DFT results

| Crystal | Space group | Case | Method | Vacuum work function [eV] | measured |
|---|---|---|---|---|---|
| WC-type TaN | - | (11-20) surface plane, 7.3 Å slab | WC | 4.08 | TaN (phase not stated): work function = 4.3 eV (film, approximate, gate metal) |
| NbVN2 | P3m1 | (11-20) surface, 4.6 Å film | GGA-PBEsol | 3.66 | - |